| Compound | Symmetry | Method | Remark | Result |
|---|---|---|---|---|
| thallium samarium dysprosium sulfide (Tl3Sm2DyS6) | C2/m, monoclinic | HSE06 hybrid DFT | 4f levels left out | calculated direct gap Eg^dir 2.65 eV; calculated Eg^SOC 2.21 eV; calculated smallest direct gap including spin–orbit coupling (SOC) 2.46 eV |
| AcMoP2O8 | P-3, trigonal | HSE06 hybrid DFT | - | calculated direct gap Eg^dir 4.98 eV |
| CsSnBr3 | P4/mbm | HSE06 hybrid DFT | - | calculated direct gap Eg^dir 0.92 eV; calculated Eg^SOC 0.66 eV; calculated smallest direct gap including spin–orbit coupling (SOC) 0.66 eV |
| Dy4B6O15 | C2/c | HSE06 hybrid DFT | 4f levels left out | calculated direct gap Eg^dir 7.34 eV |
| molybdenum oxide (MoO2) | R3m, rhombohedral | HSE06 hybrid DFT | - | calculated direct gap Eg^dir 2.23 eV; calculated Eg^SOC 1.10 eV |
| Mo2O13P3 | C2/c, monoclinic | HSE06 hybrid DFT | - | calculated direct gap Eg^dir 0.27 eV |
| C16H15F3N2S | P-1, triclinic | HSE06 hybrid DFT | - | calculated direct gap Eg^dir 4.30 eV; calculated Eg^SOC 4.24 eV |
| lutetium bismuth oxide (LuBiO3) | R3c, rhombohedral | GW (G0W0 from r²SCAN) | - | calculated direct gap Eg^dir 4.76 eV; QP weight at the VBM 0.76; renormalisation factor Z at the conduction-band minimum 0.82; calculated Eg^SOC 4.07 eV; calculated smallest direct gap including spin–orbit coupling (SOC) 4.20 eV |